Calculated properties

HSE06 predicts that an O vacancy (charge +1; the missing O was bonded to 1 Ga and 2 Zn; nearest metals Ga at 1.8 Å, Zn at 2.1 Å, Zn at 2.1 Å, Zn at 3.2 Å and Zn at 3.5 Å) in amorphous InGaZnO4 (cooled at 3 K/ps) (remark: not checked against measurements; a learned potential made the glass) has an energy relative to the mean of the two neighbouring charge states (positive if this form is never stable) of 1.49 eV.

HSE06 predicts that an O vacancy with one H 3.6 Å away (charge 0; as H on metal; the missing O was bonded to 3 In and 1 Ga; the metals nearest to the vacant site are Zn at 1.7 Å, Ga at 1.8 Å, In at 2.5 Å, Zn at 2.9 Å and Zn at 3.5 Å) in amorphous In-Ga-Zn-O (In:Ga:Zn = 3:1:2) (remark: not checked against measurements; a learned potential made the glass) has an energy relative to the mean of the two neighbouring charge states (positive if this form is never stable) of 2.11 eV.

HSE06 predicts that interstitial H (charge 0; as H on metal; nearest metals Ga at 1.8 Å, Ga at 2.3 Å, Ga at 2.7 Å, Ga at 3.0 Å and Ga at 3.0 Å) in non-crystalline Ga2O3 (remark: not checked against measurements; a learned potential made the glass) has an energy relative to the mean of the two neighbouring charge states (positive if this form is never stable, counting only the hydride at -1) of 2.30 eV.